DFT results

[DFT-PBEsol] GaIn2Al3P3As3 (#8): highest Γ-point phonon frequency of the simulation cell = 414.8 1/cm, enthalpy of mixing ΔH_mix from the R3m end members AlGaPAs and AlInPAs = -2.775 meV per atom, harmonic average of the effective mass of holes over crystal directions = 0.201 mₑ
[DFT-PBE] β-HGaO2: highest Γ-point phonon frequency of the simulation cell = 2586 1/cm
[revPBE] Sn2SeS (P4/mmm): highest Γ-point phonon frequency of the simulation cell = 89.10 1/cm
[DFT-PBEsol] Ag3Ca3Sb2As (#189): highest Γ-point phonon frequency of the simulation cell = 224.5 1/cm
[DFT-PBEsol] KPt2Se3 (R-3m): highest Γ-point phonon frequency of the simulation cell = 231.2 1/cm
[SevenNet-l3i5 (machine-learned potential)] Hg2SnCdTeS3 (#139): highest Γ-point phonon frequency of the simulation cell = 228.8 1/cm
[SevenNet-l3i5+D3(BJ) (machine-learned potential)] Ag8S3O (F-43m): highest Γ-point phonon frequency of the simulation cell = 417.7 1/cm
[DFT-PBE] LiBiO3 (lithium bismuth oxide) (#148): highest Γ-point phonon frequency of the simulation cell = 520.3 1/cm
[PET-OMat-S (machine-learned potential)] MgRhNi2C (magnesium rhodium nickel carbide) (#123): highest Γ-point phonon frequency of the simulation cell = 727.3 1/cm
[DFT-PBEsol] GeO2 (#141): highest Γ-point phonon frequency of the simulation cell = 797.7 1/cm
[rSCAN] zinc blende SiGe: highest Γ-point phonon frequency of the simulation cell = 417.9 1/cm, ΔH_mix from the Fd-3m end members Ge and Si = 23.40 meV per atom
[DFT-PBE] KCsTeCl6 (#216): highest Γ-point phonon frequency of the simulation cell = 275.8 1/cm, harmonic average of the effective mass of holes over crystal directions = 2.463 mₑ